Computed values

At the PBEsol level, Fe at the Rh position (Fe_Rh) in V7Rh (Im-3m, No. 229) (1 of 4 replaced) shows a substitution energy of 0.6 eV. According to HSE06, Ga4Al2PSb5 (R3, No. 146) has a ρ of 4.909 g cm⁻³, a mean nearest-neighbour (NN) spacing of 2.543 Å, a lattice constant a of 7.363 Å, a cell parameter along the c axis of 21.02 Å and an average bond length from Sb to its 4 closest atoms of 2.653 Å. At the LDA level, a (001)-oriented film of WCr (thickness ~12 Å, V replacing the outermost W atoms) shows a magnetic moment of 0.3 Bohr magnetons per atom. At the BEEF-vdW level, PdAg2(001) (Pnma, No. 62) (d_slab = 4.5 Å) (remark: doubtful) shows an E_vac − EF of 4.9 eV. At the PBEsol level, Fe at the vanadium position (Fe_V) in a sheet of TiV2Se6 (1 of 6 replaced) shows a lattice constant a of 3.308 Å, a lattice parameter b of 17.21 Å, a distance between the outermost atomic planes of 3.292 Å, an average distance from the impurity site to the 6 nearest atoms of 2.418 Å and a relative change in area per atom of -1.437 %. According to r2SCAN, Zn at the Cu position (ZnCu) (4-fold site) in Sr3Cu9Al2 (C2/m, No. 12) (1 of 18 replaced) has a substitution energy of -0.3 eV. According to r2SCAN+SOC, Ir at the Pt position (IrPt) in ZrPt2Ag (I4/mmm, No. 139) (1 of 16 replaced) has a density of states N(E) averaged over approximately EF ± 0.4 eV of 0.364 states/eV per atom. According to LDA, InSbGeTe4 (R3m) (remark: doubtful: it includes the strain energy of another functional's geometry) has an E_form of -0.2 eV/atom. According to HSE06, Ti3Ir2NiSi3 (P-62m, No. 189) has a density of states N(E) averaged over approximately EF ± 0.4 eV of 0.475 states/eV per atom. At the LDA level, PbSn2S2Se(110) (Cmc2_1, No. 36) (d_slab = 5.7 Å) shows an ionisation energy of 5.1 eV. According to PET-OMat-S (machine-learned potential), Nb2Cu3Al (P6_3/mmc, No. 194) has an E_form of -0.1 eV/atom. According to PBEsol+D3(BJ), InGa2AsSb2 (Imm2, No. 44) (remark: doubtful: it includes the strain energy of another functional's geometry) has an E_form of -0.1 eV/atom. At the HSE06 level, Mg3BeC2 (Pn-3m, No. 224) shows an electron band mass of 0.26 mₑ. According to HSE06, Hf4NiPd7Sn4 (P-43m, No. 215) (remark: doubtful: the cell and its end members may not have kept one structure) has a mixing energy relative to HfPd2Sn and HfNi2Sn in the Fm-3m structure of 8.770 meV atom⁻¹. At the PBEsol level, the (010) surface of Mg2Nb2O7 (C2/m) (13.1 Å film) shows a surface energy σ of 0.7 J/m². At the r2SCAN level, Sb at the Si position (SbSi) in Mn5Si3 (P6_3/mcm, No. 193) (with 16.7% antimony) shows a spin polarisation near the Fermi level of -24.21 % and a largest atomic spin magnetic moment of 3.522 μ_B.